CaCu₂SiSe₄ in I-42m | r2SCAN meta-GGA (remark: signs depend on the cell's orientation) | ionic contribution to the electro-optic coefficient r41 1.21 pm/V | ionic contribution to the electro-optic coefficient r63 -0.09 pm/V
BaAg2SnSe4 in I222 | r2SCAN+SOC (remark: The undoped crystal's own electrons and holes change the coefficient by 10 μV/K or more up to 10¹⁸ per cm³ at 600 K and up to 10¹⁹ at 900 K, and the second set's often at heavier doping and lower temperature too. Those values hang on the gap, and on giving electrons and holes the same relaxation time. r2SCAN usually makes a gap too narrow. HSE06 gives these bands a gap of 0.88 eV) | ratio of electrical conductivity to relaxation time at 300 K without doping 0.00023 ×10¹⁸ per Ω m s | ratio of electrical conductivity to relaxation time at 600 K without doping 0.040 ×10¹⁸ per Ω m s | ratio of electrical conductivity to relaxation time at 900 K without doping 0.28 ×10¹⁸ per Ω m s
Ba4Ga6O12S in I-43m | r2SCAN meta-GGA | static dielectric constant ε_0 10.7
BaRh₂P₂ in I4/mmm | r2SCAN meta-GGA | V/N 19.8 Å³/atom
SnGeS2 in Pmn21 | r2SCAN+rVV10 and r2SCAN (remark: signs depend on the cell's orientation) | piezoelectric strain tensor component d15 15.7 pC/N | piezoelectric strain tensor component d24 -4.2 pC/N | piezoelectric strain tensor component d31 -3.5 pC/N | piezoelectric strain tensor component d32 -7.3 pC/N | piezoelectric strain tensor component d33 21.4 pC/N
CdSnSbP in I2₁2₁2₁, at 600 K | r2SCAN+rVV10 | median free path ℓ of the phonons that carry heat 91 nm | thermal-conductivity-weighted median phonon group velocity 1.9 km/s | median τ_ph (heat carriers) 44 ps
wurtzite zinc telluride in P6₃mc | r2SCAN+rVV10 | total-energy difference E(nonpolar reference) − E(polar) 222 meV atom⁻¹
silver copper sulfide in Cmcm, conduction electrons | r2SCAN+SOC (remark: The undoped crystal's own electrons and holes change the coefficient by 10 μV/K or more up to 10¹⁹ per cm³ at 600 K and up to 10¹⁹ at 900 K, and the second set's often at heavier doping and lower temperature too. Those values hang on the gap, and on giving electrons and holes the same relaxation time. r2SCAN usually makes a gap too narrow. HSE06 gives these bands a gap of 1.03 eV) | thermoelectric power at 300 K and a carrier density of 1e+18 cm⁻³ -525 μV K⁻¹ | thermoelectric power at 300 K and a carrier density of 1e+19 cm⁻³ -333 μV K⁻¹ | thermoelectric power at 300 K and a carrier density of 1e+20 cm⁻³ -174 μV K⁻¹ | thermoelectric power at 300 K and a carrier density of 1e+21 cm⁻³ -59 μV K⁻¹
CdZnTe2 in R3m | r2SCAN+rVV10 | centroid of the Cd-projected phonon DOS 101 cm^-1 | centroid of the Zn-projected phonon DOS 130 cm^-1 | centroid of the Te-projected phonon DOS 110 cm^-1
CaPb₃ in Pm-3m, hole transport | HSE06+SOC | thermoelectric power at 600 K and a carrier density of 1e+18 cm⁻³ -28 μV K⁻¹ | thermoelectric power at 600 K and a carrier density of 1e+19 cm⁻³ -28 μV K⁻¹ | thermoelectric power at 600 K and a carrier density of 1e+20 cm⁻³ -25 μV K⁻¹ | thermoelectric power at 600 K and a carrier density of 1e+21 cm⁻³ 9 μV K⁻¹
praseodymium phosphide in Fm-3m, conduction electrons | r2SCAN+SOC (remark: The undoped crystal's own electrons and holes change the coefficient by 10 μV/K or more up to 10²⁰ per cm³ at 300 K, up to 10²⁰ at 600 K and up to 10²⁰ at 900 K, and the second set's often at heavier doping and lower temperature too. Those values hang on the overlap, and on giving electrons and holes the same relaxation time. r2SCAN can close a real gap. In the DFT code and without spin-orbit coupling, HSE06 gives these bands no gap) | thermoelectric power at 900 K and a carrier density of 1e+18 cm⁻³ -9 μV K⁻¹ | thermoelectric power at 900 K and a carrier density of 1e+19 cm⁻³ -10 μV K⁻¹ | thermoelectric power at 900 K and a carrier density of 1e+20 cm⁻³ -18 μV K⁻¹ | thermoelectric power at 900 K and a carrier density of 1e+21 cm⁻³ -49 μV K⁻¹
CoTeO₄ in P2₁/c, at 600 K | r2SCAN+U | third-order anharmonic force in classically sampled thermal configurations as a percent of the harmonic force 19 | Γ_4ph as a percentage of Γ_total for heat-carrying phonons 8 | percentage contribution of tunneling to thermal conductivity 5
CaAlSiH in P3m1 | r2SCAN meta-GGA | energy above the convex hull 5 meV atom⁻¹ | cohesive energy E_c 3.64 eV per atom | mass density 2.29 g/cc
potassium magnesium hydride in Pm-3m | r2SCAN meta-GGA | d_NN(Mg–H) 2.00 Å | d_NN(K–H) 2.82 Å
monoclinic samarium oxymolybdate | r2SCAN meta-GGA | centroid of the Sm-projected phonon DOS 138 cm^-1 | centroid of the Mo-projected phonon DOS 285 cm^-1 | centroid of the O-projected phonon DOS 430 cm^-1
AgAlTeSe in Cc, hole transport | r2SCAN+SOC | peak τ-scaled power factor σS²/τ at 300 K under the constraint abs(S) ≥ 100 μV K⁻¹ 8.7 ×10¹⁰ W/(m K² s)